At the r²SCAN+U level, Ag2Pu2O7 [C2/m] shows a shortest Pu–O distance of 1.84 Å and a shortest Ag–O distance of 2.29 Å.
According to r2SCAN, Ni4PdPt5 [No. 47] has a shortest Ni–Pt distance of 2.62 Å and a shortest Pd–Pd distance of 2.72 Å.